Calculations on Zn incorporated on the B sublattice in CuBC₄N₄ (P4̄3m) (1 of 4 replaced) with r²SCAN yield a net spin moment of the cell of 0.999 μB and a largest spin moment on one atom of 0.217 μB.
Calculations on As incorporated on the Se sublattice (site 1 of 2) in BPSe₄ (P222) (1 of 32 replaced) with r²SCAN+D3(BJ)-ATM yield a net spin moment of the cell of 1 μB and a largest spin moment on one atom of 0.166 μB.
Calculations on Fe incorporated on the In sublattice in zinc-blende InP (1 of 16 replaced) with r²SCAN yield a net spin moment of the cell of 5 μB and a largest spin moment on one atom of 3.604 μB.
Calculations on Fe incorporated on the Nb sublattice in NbAlSr₂O₆ (Fm3̄m) (1 of 4 replaced) with PBEsol+SOC yield a net spin moment of the cell of 2.998 μB, a largest spin moment on one atom of 2.278 μB and a largest orbital moment on one atom, in size of 0.003 μB.
With PBEsol, we obtain for Au incorporated on the Mg sublattice in zinc-blende MgTe (1 of 27 replaced) a net spin moment of the cell of 0.982 μB and a largest spin moment on one atom of 0.168 μB.
With PBEsol, we obtain for O incorporated on the F sublattice (site 2 of 2) in MnAg₂F₆ (C2/m) (8.33% O-doped) a net spin moment of the cell of 5 μB and a largest spin moment on one atom of 2.522 μB.
With r²SCAN+D3(BJ), we obtain for a neutral I vacancy (site 2 of 2) in SnI2O6F2 (P21) (44-atom cell) a net spin moment of the cell of 1 μB and a largest spin moment on one atom of 0.339 μB.
With PBEsol, we obtain for Nb incorporated on the Ca sublattice in cubic antiperovskite Ca₃GeO (1 of 21 replaced) a net spin moment of the cell of 3.005 μB and a largest spin moment on one atom of 1.405 μB.
With r²SCAN+D3(BJ), we obtain for Au incorporated on the Hg sublattice in SnHgCs₂Te₄ (I4̄2m) (1 of 4 replaced) a net spin moment of the cell of 1 μB and a largest spin moment on one atom of 0.173 μB.
Calculations on a neutral F vacancy (site 3 of 6) in a sheet of ZnBi2F12 (30-atom cell) with LDA (remark: doubtful) yield a net spin moment of the cell of 0.492 μB and a largest spin moment on one atom of 0.138 μB.
Calculations on a neutral H interstitial in zircon-type ScAsO4 (I41/amd) (36-atom cell) with PBEsol yield a net spin moment of the cell of 1 μB and a largest spin moment on one atom of 0.228 μB.
Calculations on Co incorporated on the Cd sublattice in wurtz-stannite CdAg₂SiS₄ (1 of 4 replaced) with PBEsol yield a net spin moment of the cell of 3 μB and a largest spin moment on one atom of 2.091 μB.
Calculations on I incorporated on the S sublattice (next to 1 Hg and 3 Mg) in Zn₂HgMgS₄ (R3m) (1 of 16 replaced) with PBEsol (remark: doubtful) yield a net spin moment of the cell of 0.281 μB and a largest spin moment on one atom of 0.025 μB.
With r²SCAN+D3(BJ)-ATM, we obtain for S incorporated on the F sublattice (next to 1 Al) in weberite (AlMgNa₂F₇) (1 of 28 replaced) a net spin moment of the cell of 1 μB and a largest spin moment on one atom of 0.631 μB.
With r²SCAN, we obtain for Ga incorporated on the Sn sublattice in Sn₂RbCl₅ (I4/mcm) (25% Ga-doped) a net spin moment of the cell of 0.999 μB and a largest spin moment on one atom of 0.400 μB.
With r²SCAN, we obtain for Se incorporated on the Br sublattice (4-fold site) in Li₂CsBr₃ (P4̄m2) (1 of 24 replaced) a net spin moment of the cell of 1 μB and a largest spin moment on one atom of 0.587 μB.